Simulation summary

a shorted capacitor of polar (Pca21) Hf0.5Zr0.5O2 (001) between Si-ended CoSi2(001) electrodes, 16 cation planes thick, ordered alloy, fluorite-type CoSi2 strained to fit the film, abrupt single-domain model, polarization counted from cubic fluorite, planes counted from the interface that the polarization points away from
functional: r2SCAN+rVV10
remark: not checked against measurements; the electrode is strained by up to 5.1%
plane-resolved DOS at E = E$_F$ in cation plane no. 1: 0.052 per eV per cation
plane-resolved DOS at E = E$_F$ in cation plane no. 2: 0.0058 per eV per cation
plane-resolved DOS at E = E$_F$ in cation plane no. 3: 0.00022 per eV per cation
plane-resolved DOS at E = E$_F$ in cation plane no. 4: 1.3e-05 per eV per cation
plane-resolved DOS at E = E$_F$ in cation plane no. 5: 8.9e-07 per eV per cation
plane-resolved DOS at E = E$_F$ in cation plane no. 6: 5.8e-08 per eV per cation

ionizing electron–Mo(CO)3(NH3) collision in the gas phase that yields the Mo(CO)3 cation, a neutral NH3 fragment and 2 free electrons
functional: ωB97M-V//ωB97X-D3(BJ)
remark: not checked against measurements; far from the other functionals
E$_{th}$ (thermochemical, 0 K): 8.96 eV

hydrogenated amorphous silicon carbide (SiC:H) with 42% H (modelled as Si40C44H60), reaction Si-Si + H2O → Si-OH + H-Si of one molecule with one Si-Si bond, at one 2.4 Å bond picked for a low transition state, with the attacked Si bonded to 3 C and 1 Si, and the leaving Si to 3 C and 1 Si at angles of 96°, 101° and 118° to the bond
functional: PBE0-D3(BJ) on r2SCAN+rVV10 geometries
remark: barely checked against measurements; the glass is a bond-switching model; other bonds change too; probably about 0.2 eV too low, to judge by coupled cluster on molecules
relative TS energy ΔE$_{TS}$ (w.r.t. the gas-phase reactant and guest-free glass): 1.42 eV
transition-state energy above the molecule's lowest state beside the bond: 1.79 eV

monolayer BN on a polar monolayer of α-In2Se3-type In2Te3, √3×√3 on 1×1 cells, rotated by 30°, the polar layer strained to fit, the polar layer's dipole towards BN, which lies on its fourfold side
functional: optB86b-vdW
remark: not checked against measurements
VBM relative to the vacuum level above: -4.568 eV
conduction band minimum relative to the top vacuum level: -3.929 eV

monoclinic ZrO2 in P21/c, K on Zr's site
functional: HSE06 hybrid DFT
remark: the host's gap may be too narrow
acceptor ionization energy (0/-1): 1.37 eV
(0/-1) level's depth below the conduction band minimum: 3.89 eV
(-1/-3) level relative to the valence band maximum: 1.71 eV
(-1/-3) level's depth below the conduction band minimum: 3.56 eV

bare Co(0001), C atom (in C3H7ClSi; bonded to 2 H and 2 C) of reacted Si(nPr)Cl3 (split into C3H7ClSi (on Co) and 2 × Cl (on Co)), coverage 1.19 per nm²
functional: r2SCAN+rVV10
remark: other products may be lower
d_C-H: 1.09 Å
shortest C–C bond length: 1.52 Å
longest C–C bond length: 1.53 Å
perpendicular height above the outermost heavy atom of the adsorbate-free substrate: 4.3 Å

w-Zn$_{0.833}$Mg$_{0.167}$O with a 180° domain wall on (11-20), armchair inversion domain wall, one random 240-site supercell
functional: r2SCAN on r2SCAN+rVV10 geometries
remark: not checked against measurements
domain wall formation energy per unit area: 186 mJ/m²
mean domain-wall motion barrier (rigid planar wall, one step): 125 mJ/m²

a free-standing (101) film of 8 cation layers cut from polar orthorhombic (Pca21) HfO2, polar axis c, in-plane lattice relaxed, with areas as cut, with 1 × (OH⁻ added on the positive face and H⁺ added on the negative face) per 36 Å² cell
functional: one-shot HSE06 on r2SCAN+rVV10 orbitals and geometries
remark: not checked against measurements; rough, as the bare film leaves this phase
H$_2$O adsorption energy per pair of charges placed on the faces, relative to the clean slab (negative if exothermic): 0.397 eV

a-InGaZnO (In:Ga:Zn = 1:2:1), O atom (neighbours Ga at 1.83 Å (which has 4 O), Ga at 1.91 Å (4 O), Zn at 2.02 Å (4 O); 2.09 Å from the defect) at an O vacancy holding one H (charge +1; as H on metal; the missing O was bonded to 1 In, 2 Ga and 1 Zn; nearest metals Ga at 1.8 Å, Ga at 2.1 Å, In at 2.2 Å, Zn at 2.4 Å and Zn at 3.6 Å)
functional: r2SCAN meta-GGA
remark: such values missed their lab check; a learned potential made the glass
oxygen-17 quadrupolar coupling C_Q: 5.91 MHz
η (EFG): 0.54

dissociative electron ionisation of isolated Pd(CO)$_2$ (products: Pd(CO), CO⁺, 2 e⁻)
functional: B2GP-PLYP-D3(BJ)//ωB97X-D3(BJ)
remark: not checked against measurements
E$_{th}$ (thermochemical, 0 K): 15.54 eV

am-InGaZnO$_4$, Ga atom (neighbours O at 1.81, 1.84 and 1.96 Å; nearest metal Ga at 2.98 Å; 1.98 Å from the defect) with the most spin in its sphere at an O vacancy (charge +1; the missing O was bonded to 1 In, 2 Ga and 1 Zn; nearest metals Ga at 2.0 Å, In at 2.4 Å, Ga at 2.5 Å, Ga at 2.8 Å and Zn at 2.9 Å)
functional: LAK on r2SCAN geometries
remark: a learned potential made the glass; it may ionize in a larger cell; this form is never the stable one in HSE06
l = 0 component of the spin population in the atom's PAW augmentation sphere: 0.122 electrons
p-orbital spin population in the atom's PAW sphere: 0.100 electrons
atomic d spin population ρ$_d$ within the PAW radius: 0.002 electrons

Si(111) capped by a monolayer of H, one on each topmost Si, etch step H2O2(g) → OH (on its neighbour Si) + OH (on the site's own Si), with the surface's Si-Si (the named bond) parted, which frees SiF3(OH) (the first reaction of H2O2 near the Si-Si back bond of (*Si)SiF3; once the site has reacted with 2 HF), A = 1.15 nm² per surface cell
functional: RPBE//r2SCAN+rVV10
remark: not checked against measurements
pre-reaction adsorption energy, negative for a bound state: 0.09 eV
energy of the product relative to the separated reactants: -4.96 eV

(001)-oriented ferroelectric PbTiO$_3$ film (P4mm) sandwiched between short-circuited TiN(001) electrodes, 17 cation planes thick, ending in PbO, rock-salt TiN strained to fit the film, abrupt single-domain model, at the interface that the polarization points toward
functional: r2SCAN+rVV10
remark: not checked against measurements; the electrode is strained by up to 8.1%
interface distance d from the film's terminal cations to the electrode's first atomic layer: 2.82 Å
intralayer buckling of the electrode's 1st layer: 0.32 Å
Bader charge per unit area of the electrode half nearer the interface: -0.38 e/nm²
average net charge on the film's outermost oxygen atoms from Bader analysis: -1.19 e
greatest out-of-plane protrusion of the film's O atoms past its interfacial cation layer: -0.29 Å

hydrolysis in liquid water of the Si–C linkage of a Si(CH$_3$)$_2$(OH)-CH$_3$ cluster representing a low-dielectric-constant organosilicate, 3 further explicit waters, in pure water, dissociative path
functional: LC-ωPBE-D3(BJ)/SMD//B3LYP-D4
remark: this method missed its lab check
Gibbs energy change ΔG for forming the prereaction complex from the separated reactants at 25 °C: 15.9 kJ mol⁻¹
Gibbs energy of the first transition state relative to the separated reactants (Si-C breaks and 3 H transfers, 25 °C): 203.8 kJ/mol
G$_{rel}$ of the intermediate (bond cleaved without replacement, T = 25 °C, isolated reactants as zero): 123.2 kJ mol⁻¹
Gibbs free energy of the product complex relative to the separated reactants at 25 °C: -80.8 kJ mol⁻¹

rutile tin dioxide in #136, F–Zn complex (F$_\text{O}$–Zn$_\text{Sn}$), charge -1, atom: Sn with 5 O at 1.99 to 2.09 Å and 1 F at 2.13 Å, 2.1 Å from the defect
functional: r2SCAN meta-GGA
QTAIM atomic charge of Sn in the ground state: 2.59 e
change in Sn Bader charge relative to the perfect crystal: 0.01 e

α-quartz silica, Si-site Hg (Hg$_\text{Si}$), N↑ − N↓ equivalent to 0 μB at q = 0 and 1 μB at q = -1, higher-lying local minimum at q = 0
functional: r2SCAN meta-GGA
remark: a lower electronic state was found; such energies were too low in their lab check
vertical transition energy for radiative electron capture, initial charge state 0: 3.76 eV
vertical photoionization energy for electron emission from charge state -1: 5.78 eV
vertical transition energy for radiative hole capture, initial charge state -1: 0.83 eV
vertical photoionization energy for hole emission from charge state 0: 2.84 eV